First-principles data

At the MACE-MPA-0 (machine-learned potential) level, Mg2AlBiO6 (R3, rhombohedral) shows an elastic stiffness coefficient c44 of 81.52 GPa, a Voigt-Reuss-Hill Poisson ratio ν_VRH of 0.279, a polycrystalline longitudinal sound velocity of 6.945 km s⁻¹, a transverse acoustic velocity v_T in polycrystalline form of 3.845 km s⁻¹ and a Debye temperature from elastic wave velocities of 572.1 K.
At the PBEsol level, YbFCl (P4/nmm, tetragonal) (at 12 gigapascals) (remark: doubtful: two programs disagree under PBEsol) shows a volume of 13.6 Å^3/atom.
At the rev-vdW-DF2 level, Mg2Ga2O2Se3 (P-3m1) shows a volume of 18.7 Å^3/atom.
According to r2SCAN, Ta3Co7FeAl (P3m1) has a volume of 12.8 Å^3/atom.
According to PET-MAD-S 1.6 (machine-learned potential), In5Ga3P4As4 (R3m, rhombohedral) (remark: without LO-TO splitting) has a maximum zone-center phonon frequency (no LO-TO splitting) of 350 cm-1.
At the r2SCAN level, Mg2HgZnS4 (Cm) (-3% biaxial strain in the (010) plane) shows a 50th-percentile optical transition energy of 6.705 eV, a strain-induced change in total energy of 13.30 meV atom⁻¹ and a mean in-plane stress (negative in compression) of -3.056 GPa.
According to Stillinger-Weber (force field), Hg2Zn3STe4 (R3m, rhombohedral) (remark: without LO-TO splitting) has a maximum zone-center phonon frequency (no LO-TO splitting) of 390 cm-1.
According to r2SCAN, Sn2BiScSe2S3 (Cm, monoclinic) (ε_biax = +2.4% in the (001) plane) has a reciprocal of the direction-averaged inverse hole effective mass of 0.370 m_0, a strain-induced change in total energy of 7.986 meV atom⁻¹ and a mean in-plane stress (negative in compression) of 1.956 GPa.
According to vdW-DF3-opt1, NbWMoTe6 (P3m1) has a mean density of states in a window of roughly ±0.2 eV centred on E_F of 0.378 states/eV per atom.
According to r2SCAN+rVV10, COS (R3m) (at 3 GPa) has a reciprocal of the direction-averaged inverse hole effective mass of 2.629 m_0.
At the r2SCAN level, CdNbF6 (Fm-3m) (on the lattice of PbNbF6) shows an elastic stiffness coefficient c11 of -17.18 GPa, an elastic stiffness coefficient c12 of -50.49 GPa and an elastic stiffness coefficient c44 of -1.35 GPa.
According to r2SCAN, TaPd (P4/nmm) (+1.5% biaxial strain in the (001) plane) has an ε_zz (z normal to the (001) plane) of -1.625 %.
According to GLLB-SC, SnSi5N8 (F-43m, cubic) has an electron effective mass of 0.50 m_0.
According to r2SCAN, TaNi6Sb (P4/mmm, tetragonal) has a mean density of states in a window of roughly ±0.2 eV centred on E_F of 0.735 states/eV per atom, a G_H of 81.35 GPa, a VRH-averaged elastic modulus E of 215.6 GPa, an elastic stiffness coefficient c11 of 300.1 GPa, an elastic stiffness coefficient c12 of 163.1 GPa and an elastic stiffness coefficient c13 of 162.8 GPa.
At the PBEsol level, Ga3BPAs2Sb (P1, triclinic) shows an E_form of -0.13 eV/atom.
At the LDA level, RbLiH2Br2Cl2 (C2) (-1.2% uniaxial strain along [010]) shows an electron effective mass of 0.38 m_0.
According to PBEsol, CdPb2Sn3Te5Se (Cm, monoclinic) has a calculated bandgap of 0.00 eV.
At the EAM (force field) level, Co5Ni (Cmmm) shows a G_H of 64.55 GPa, a VRH-averaged elastic modulus E of 172.7 GPa, a Voigt-Reuss-Hill Poisson ratio ν_VRH of 0.338, a polycrystalline longitudinal sound velocity of 5.471 km s⁻¹, a transverse acoustic velocity v_T in polycrystalline form of 2.708 km s⁻¹ and a Debye temperature from elastic wave velocities of 405.6 K.
According to HSE06, Rb2CuPo2 (Ibam, orthorhombic) (ε_biax = +1.5% in the (001) plane) has a calculated bandgap of 0.00 eV.
At the HSE06 level, CsBiSSe (R3m, rhombohedral) (+1.6% (0001) biaxial strain, out-of-plane dimension fixed) shows an electron effective mass of 0.22 m_0.
At the r2SCAN level, Ba2HfTaO6 (P4/mmm, tetragonal) (ε_biax = +2% in the (110) plane) (remark: doubtful) shows a strain-induced change in total energy of 12.17 meV atom⁻¹.
According to PBEsol, LiCd2GaTe4 (I-42m) has a calculated direct band gap of 1.255 eV.
According to LDA, ScCrO4 (I41/amd) (no spin) has a mean density of states in a window of roughly ±0.4 eV centred on E_F of 0.767 states/eV per atom.
According to GFN1-xTB (tight binding), In3Ga4P6As (R3m, rhombohedral) has a volume of 23.9 Å^3/atom.